When layered hexagonal (held flat) BeO (stress-free) is calculated with LDA, the a-axis length is 2.683 angstrom and the c-axis length is 4.790 angstrom.
We ran PBEsol on the polar Pca2₁ phase of Hf₀.₅Zr₀.₅O₂ with 12.5 cat.% Tm and compensating vacancies on 3.12% of O sites (σ = 0, single SQS configuration, Hf₁₄Zr₁₄Tm₄O₆₂) (remark: not checked against measurements) and found that its a-axis length is 5.240 angstrom, its b is 5.067 angstrom and its c-axis length is 5.111 angstrom.
When rock-salt Zn₀.₆₇Mg₀.₃₃O with 12.5% In substitution and 6.25% compensating cation vacancies (both per cation site) (σ = 0, single SQS configuration, Zn₂₃Mg₁₆In₆O₄₈) is calculated with LDA (remark: not checked against measurements), the a-axis length is 4.253 angstrom.
When planar-constrained hexagonal h-GaN with 33.3% of the cations replaced by Lu (in-plane cell vectors of the wurtzite phase's (0001) plane scaled by 0% biaxial strain, one special quasi-random Ga₃₂Lu₁₆N₄₈ cell) is calculated with LDA (remark: not checked against measurements), the a-axis length is 3.327 angstrom and the c-axis length is 4.936 angstrom.
We ran PBEsol on perovskite-type SrTiO₃ in which sodium replaces 1 of the strontium atoms and tantalum replaces 1 of the titanium atoms in 8 formula units (a single stress-free quasirandom cell with Cm symmetry, pseudocubic lattice constants a ≤ b ≤ c) (remark: not checked against measurements) and found that its unit-cell dimension a is 3.892 angstrom, its lattice constant b is 3.904 angstrom, its cell length c is 3.904 angstrom, its V per formula unit is 59.30 Å^3, its mean metal–anion–metal bridging angle between octahedra is 169.0 degrees and its max(abs(α − 90°), abs(β − 90°), abs(γ − 90°)) is 0.1 degrees.
When polar orthorhombic (Pca21) HfO2 with S on 1.56% of the anion sites (stress-free, Hf32O63S cell) is calculated with PBEsol (remark: not checked against measurements), the a-axis length is 5.245 angstrom, the b is 5.036 angstrom and the c-axis length is 5.048 angstrom.
We ran r²SCAN+rVV10 on layered hexagonal AlN co-doped with 4.17 cat% Sr and 4.17 cat% Hf, held flat (σ = 0, single SQS configuration, Al₄₄Sr₂Hf₂N₄₈) (remark: not checked against measurements) and found that its a-axis length is 3.346 angstrom and its c-axis length is 4.240 angstrom.
We ran LDA on the polar Pca2₁ phase of Hf₀.₂₅Zr₀.₇₅O₂ with 6.25 cat.% Gd and compensating vacancies on 1.56% of O sites (σ = 0, single SQS configuration, Zr₂₃Hf₇Gd₂O₆₃) (remark: not checked against measurements) and found that its a-axis length is 5.221 angstrom, its b is 5.025 angstrom and its c-axis length is 5.054 angstrom.